Simulation summary

| Crystal | Space group | Functional | Result |
|---|---|---|---|
| Pt2GeSi | Pmc21 | GGA-PBE | a-axis lattice constant 3.687 angstrom; unit cell dimension b 6.098 angstrom; c-axis lattice parameter 5.749 angstrom; D_calc 12.61 g/cm3; average nearest-neighbor distance 2.450 angstrom; shortest bond length from Ge to its first coordination sphere 2.522 angstrom |
| Ge2TeSe | R3m | r²SCAN | theoretical band gap Eg 0.5 eV |
| NbSSe | R3m | GFN1-xTB (tight binding) | average volume per atom 16 Å^3/atom |
| SnC | P63mc | GGA-PBE | theoretical band gap Eg 0.7 eV |